DFT results

cleavage of the bond to H in SiHN(C(CH3)(NCH(CH3)2))(CH(CH3)2)* yielding SiN(C(CH3)(NCH(CH3)2))(CH(CH3)2)* and one H adatom on the Ni-terminated δ-Ni2Si(100) slab (bulk axes b < a < c) by harmonic transition-state theory on r2SCAN+rVV10//rev-vdW-DF2 (remark: the same calculation in rev-vdW-DF2 missed its lab check on barriers; the surface itself rearranges) => 200 °C forward rate constant, log10(k/s⁻¹) 10.8, 300 °C forward rate constant, log10(k/s⁻¹) 11.3, 400 °C forward rate constant, log10(k/s⁻¹) 11.7, lg(k_rev/s⁻¹) at 300 °C, site-normalised, unit coverages 11.9
hydroxylated monoclinic HfO2 (001) facet with 7.6 μ-OH groups per nm², reacted acetic acid (split into C2H3O2 (on Hf) and H (on O)), coverage 0.95 per nm² by r2SCAN on r2SCAN+rVV10 geometries (remark: other products may be lower) => vacuum-level shift upon adsorption (vs. the adsorbate-free surface) -0.14 eV
the reaction SiC* → C* + Si* on Al/Ni-terminated NiAl(110) by optB88-vdW//rev-vdW-DF2 (remark: the same calculation in rev-vdW-DF2 missed its lab check) => intrinsic activation energy of the surface step, from the adsorbed reactant 0.75 eV
chlorine substituting for oxygen in amorphous indium gallium zinc oxide (In:Ga:Zn = 2:1:2), at an O site originally bonded to Zn at 1.88 Å, Ga at 2.07 Å, In at 2.16 Å, In at 2.34 Å by r2SCAN (remark: a learned potential made the glass; not checked against measurements; one site in one model; in a larger cell the conduction band may take its electrons) => (+/-) charge transition level below the CBM -0.85 eV
InGaZnO4 (space group P2/m), vacancy of O, with its cations ordered, on the O site with 3 In + 1 Zn neighbours at a mean 2.12 Å, net spin 1 μB at charge +1 and 0 μB at charge 0, in a metastable form at charge 0 by HSE06 (remark: one charge is never the lowest (negative U)) => configuration-coordinate difference ΔQ between the q = +1 and q = 0 equilibrium geometries 5.86 amu^½ Å, largest single-atom relaxation between charge states +1 and 0 0.61 angstrom
the gas-phase dissociation GaMe(SiMe3)⁺ → Ga(SiMe3) + CH3⁺ by ωB97M-V//ωB97X-D3(BJ) (remark: not checked against measurements) => dissociation energy at 0 K 6.12 eV
amorphous HfSiO4 network, reaction Hf-O + H2 → Hf-H + H-O of one molecule with one Hf-O bond, at one 2.07 Å bond picked as typical, with the attacked Hf bonded to 6 O, and the leaving O to 1 Si and 2 Hf at angles of 100° and 141° to the bond, at the transition state by r2SCAN+rVV10 (remark: a learned potential made the glass; the attacked bond doesn't fully break) => net charge on the attacked Hf by Bader partitioning 2.57 e, net Bader charge on the departing O -1.40 e, AIM charge on the attacking hydrogen atom from the reactant molecule -0.50 e, Bader charge q(H) of the transferred atom 0.66 e
a-WO3 with 4.1 OH/nm² (W native oxide model), reaction O-H* + Ru(EtCp)2 → O-Ru(EtCp)* + EtCpH (Ru(EtCp)2 = bis(ethylcyclopentadienyl)ruthenium) at a full inhibitor layer of butylphosphonic acid (bound by BuPO3H2 + OH* → PC4H10O3* + H2O; 1.4 per nm²), less one molecule per cell,, 1.46 nm² cell, gas at 10 Pa by transition-state theory on rev-vdW-DF2//r2SCAN+rVV10 (remark: not checked against measurements; from a constrained structure, not a true saddle; one patch of a glass that a learned potential made; with estimated vibrations) => activation energy for reaction out of the adsorbed state from the Arrhenius equation at 250 °C 1.13 eV, log10 of the first-order rate constant for reaction of the adsorbed species, in s⁻¹, at 250 °C 2.3, base-10 logarithm of the reverse rate coefficient in s⁻¹ at 250 °C 12.2, log10 of the reaction probability at 250 °C -5.8
the gas-phase reaction P(OEt)3 → P(OEt)2 + OEt by a collision-limit estimate on ωB97M(2)//PBE0-D3(BJ) (remark: not checked against measurements) => upper limit of log10 k∞ (k∞ in s⁻¹) at 200 °C -22.3, upper limit of log10 k∞ (k∞ in s⁻¹) at 300 °C -14.8, upper limit of log10 k∞ (k∞ in s⁻¹) at 400 °C -9.4
clean Ru(0001) surface after uptake of 15.9 H atoms/nm², removal of one surface atom as Ru(g), 0.76 nm² cell by r2SCAN+rVV10 (remark: not checked against measurements; an upper bound) => removal energy of the most easily removed site found, with surface species providing any ligands 8.56 eV
solid Sn(C8H4F13S)4 (C8H4F13S has SMILES FC(F)(F)C(F)(F)C(F)(F)C(F)(F)C(F)(F)C(F)(F)CC[S-]), molecular crystal, space group C2/c, 2 formula units per primitive cell by rev-vdW-DF2 (remark: this method missed its lab check on differences between like compounds; this functional's sublimation energies depend on the pseudopotentials) => ΔE_sub (static, no vibrations) 254.6 kJ/mol, sublimation enthalpy at 298 K from the static energy with a −2RT correction 249.7 kJ/mol, energy required to separate the crystal into isolated molecules frozen at their crystal geometry 302.8 kJ/mol, ΔE_relax (isolated molecule, crystal geometry → optimized geometry) -48.2 kJ/mol
adlayer of dmap on Si-terminated NiSi2(111), 1.15 nm² cell, dmap: 1-dimethylamino-2-propoxide by optB88-vdW//rev-vdW-DF2 (remark: not checked against measurements; the surface itself rearranges; a forced packing, past saturation) => E_form per adsorbate (average), coverage 6.1 nm⁻², gas-phase references CH4, H2O, NH3 and H2 4.63 eV